RbK3Cl4 in Im-3m
functional: PBE0
net moment: 0.00 μB per atom